Computed values

crystal	symmetry	case	theory	remark	result	lab value
Li2HgSn2F12	P312	-	r2SCAN+rVV10	-	net moment 0.0 μB/atom	-
Sr5CaIr4O18	Pc	-	r²SCAN	-	largest atomic moment 0.97 μB; magnetisation 0.00 T; lead of parallel spins over the best other order -78 meV per magnetic atom	-
V6Ni16Si7	Fm-3m	compare: elements	RPBE	-	volume in RPBE 11.98 Å³ per atom; formation energy in RPBE -0.452 eV per atom; largest moment on an atom in RPBE 1.42 μB	-
Ca3PbO	P63/mmc	-	HSE	-	calculated band gap 0.8 eV	-
TeO2	P212121	-	r2SCAN+rVV10	-	shear modulus 34 GPa; Young's modulus 76 GPa	TeO2 (P41212): Young's modulus 45 GPa; TeO2 (paratellurite, P41212): shear modulus 19 GPa (298 K, isotropic average)
Ag5Ga3Te8	P-4	-	r²SCAN	-	density 5.97 g/cm³; energy above competing phases 38 meV/atom; cohesive energy 2.80 eV/atom; states at Fermi level 0.45 per eV per atom	-
Sc12Co2OsSnSi2	Immm	-	r²SCAN	-	shear modulus 49 GPa; Young's modulus 123 GPa	-
Cu2BeSiSeS3	Pc	carriers: holes	HSE	-	hole mass in HSE06, in the lightest direction 0.41 mₑ; hole mass in HSE06, in the heaviest direction 1.77 mₑ; assured density-of-states mass of the holes in HSE06 1.01 mₑ; complexity factor of the holes in HSE06 1.4; assured complexity factor of the holes in HSE06 1.4; least vertical distance from the holes' band to the next, near its edge, in HSE06 0.11 eV	-
Li3Ti7Ir7Cu3Ga3Sb4	R3	(11-20) surface	r²SCAN	may be polar	surface energy 1.7 J/m2	-
RbLiMg2Al2V4Si16O48	P-1	-	r²SCAN	-	bulk modulus 43 GPa	-
Hf10Ta2Be4HgSi8Te4	C2/m	-	r2SCAN+rVV10	-	volume 19 Å³/atom	-
CsPaS3	Pm-3m	-	r2SCAN+rVV10	-	shear modulus 37 GPa; Young's modulus 94 GPa	-